Simulation summary

We ran r2SCAN+rVV10 on a short-circuited metal-insulator-metal stack (metal: Pt(111), insulator: wurtzite Al<sub>0.67</sub>Sc<sub>0.33</sub>N(0001)) (8 cation planes thick, ordered alloy with zigzag chains of the rarer cation, fcc Pt strained to fit the film, abrupt single-domain model, with Sc in place of all the outermost cations at its top interface, polarized toward the top interface) (remark: not checked against measurements) and found that its top-interface n-type SBH change from its stoichiometric value is 0.85 eV.
We ran PBEsol on r2SCAN+rVV10 geometries on a ferroelectric Pca2_1 HfO<sub>2</sub>(001) film sandwiched between Ti-terminated TiN(111) electrodes under short-circuit conditions (8 cation planes thick, rock-salt TiN strained to fit the film, abrupt single-domain model, polarization counted from cubic fluorite, with 1/2 F added for each outermost cation at its top interface, polarized toward the top interface) (remark: not checked against measurements) and found that its top-interface n-type SBH change from its stoichiometric value is -0.44 eV.
When a short-circuited metal-insulator-metal stack (metal: Mo(110), insulator: wurtzite Al<sub>0.67</sub>Sc<sub>0.33</sub>N(0001)) (8 cation planes thick, ordered alloy with zigzag chains of the rarer cation, bcc Mo strained to fit the film, abrupt single-domain model, with Al in place of all the outermost cations at its top interface, polarized away from the top interface) is calculated with PBEsol on r2SCAN+rVV10 geometries (remark: not checked against measurements), the top-interface n-type SBH change from its stoichiometric value is -0.09 eV.
When a shorted capacitor of polar (Pca21) Hf0.5Zr0.5O2 (001) between RuAl(110) electrodes (8 cation planes thick, ordered alloy, CsCl-type RuAl strained to fit the film, abrupt single-domain model, polarization counted from cubic fluorite, with 1 O removed for each outermost cation at its top interface, polarized away from the top interface) is calculated with r2SCAN+rVV10 (remark: not checked against measurements), the top-interface n-type SBH change from its stoichiometric value is -0.14 eV.
We ran PBEsol on r2SCAN+rVV10 geometries on a polar orthorhombic Hf<sub>0.5</sub>Zr<sub>0.5</sub>O<sub>2</sub>(111) thin film (space group Pca2_1) with rhodium (111) top and bottom electrodes shorted together (6 cation planes thick, ordered alloy, fcc Rh strained to fit the film, abrupt single-domain model, polarization counted from cubic fluorite, with 1/2 O removed for each outermost cation at its top interface, polarized toward the top interface) (remark: not checked against measurements) and found that its top-interface n-type SBH change from its stoichiometric value is -0.25 eV.
We ran LDA on r2SCAN+rVV10 geometries on a shorted capacitor of polar (Pca21) Hf0.5Zr0.5O2 (001) between W(110) electrodes (8 cation planes thick, ordered alloy, bcc W strained to fit the film, single domain, polarization counted from cubic fluorite, with Ga in place of all the outermost cations and 1/2 O removed for each outermost cation at its top interface, polarized away from the top interface) (remark: not checked against measurements; an interface reacted) and found that its top-interface n-type SBH change from its stoichiometric value is 1.25 eV.
When a ferroelectric Pca2_1 HfO<sub>2</sub>(001) film sandwiched between Mo(110) electrodes under short-circuit conditions (8 cation planes thick, bcc Mo strained to fit the film, abrupt single-domain model, polarization counted from cubic fluorite, with 1 O added for each outermost cation at its top interface, polarized toward the top interface) is calculated with PBEsol on r2SCAN+rVV10 geometries (remark: not checked against measurements), the top-interface n-type SBH change from its stoichiometric value is -0.45 eV.
When a shorted capacitor of polar (Pca21) Hf0.5Zr0.5O2 (001) between Si-ended CoSi2(001) electrodes (8 cation planes thick, ordered alloy, fluorite-type CoSi2 strained to fit the film, abrupt single-domain model, polarization counted from cubic fluorite, with 1/2 N added for each outermost cation at its top interface, polarized away from the top interface) is calculated with LDA on r2SCAN+rVV10 geometries (remark: not checked against measurements; the electrode is strained by up to 5.1%), the top-interface n-type SBH change from its stoichiometric value is -0.27 eV.
When a ferroelectric Pca2_1 Hf<sub>0.5</sub>Zr<sub>0.5</sub>O<sub>2</sub>(001) film sandwiched between Ti-terminated TiN(111) electrodes under short-circuit conditions (8 cation planes thick, ordered alloy, rock-salt TiN strained to fit the film, abrupt single-domain model, polarization counted from cubic fluorite, with Sc in place of all the outermost cations and 1/2 O removed for each outermost cation at its top interface, polarized toward the top interface) is calculated with PBEsol on r2SCAN+rVV10 geometries (remark: not checked against measurements; a band edge may be pinned at the Fermi level; electrons in the film probably pin an interface's barrier; the film became distorted at an interface; the reference film became distorted at an interface), the top-interface n-type SBH change from its stoichiometric value is 0.00 eV.
When a shorted parallel-plate capacitor made of (0001)-oriented WZ Al<sub>0.67</sub>Sc<sub>0.33</sub>N and (111)-oriented, titanium-terminated TiN electrodes (8 cation planes thick, ordered alloy with zigzag chains of the rarer cation, rock-salt TiN strained to fit the film, abrupt single-domain model, with 1/3 H added for each outermost cation at its top interface, polarized toward the top interface) is calculated with RPBE on r2SCAN+rVV10 geometries (remark: not checked against measurements; the electrode is strained by up to 5.6%), the top-interface n-type SBH change from its stoichiometric value is -0.28 eV.
When a shorted capacitor of polar (Pca21) ZrO2 (001) between W(110) electrodes (8 cation planes thick, bcc W strained to fit the film, abrupt single-domain model, polarization counted from cubic fluorite, with 1/2 O removed for each outermost cation at its top interface, polarized toward the top interface) is calculated with RPBE on r2SCAN+rVV10 geometries (remark: not checked against measurements), the top-interface n-type SBH change from its stoichiometric value is -0.54 eV.
We ran LDA on r2SCAN+rVV10 geometries on (0001)-oriented wurtzite-type AlN between Ru(0001) electrodes at zero bias (8 cation planes thick, hcp Ru strained to fit the film, abrupt single-domain model, with 2/3 N added for each outermost cation at its top interface, polarized toward the top interface) (remark: not checked against measurements; sensitive to the k-mesh in the reference capacitor) and found that its top-interface n-type SBH change from its stoichiometric value is -0.16 eV.
When a shorted capacitor of polar (Pca21) ZrO2 (111) between Ru(0001) electrodes (6 cation planes thick, hcp Ru strained to fit the film, abrupt single-domain model, polarization counted from cubic fluorite, with 1/2 O added and 1/2 H added for each outermost cation at its top interface, polarized toward the top interface) is calculated with RPBE on r2SCAN+rVV10 geometries (remark: not checked against measurements), the top-interface n-type SBH change from its stoichiometric value is 0.42 eV.